Computed values

[r2SCAN] InSiO3 (P-31m): mean energy of the longitudinal polar phonons = 76 meV
[r²SCAN+rVV10 and r²SCAN] tetragonal Hg2GeSe4 (I-4, no. 82): mean energy of the longitudinal polar phonons = 15 meV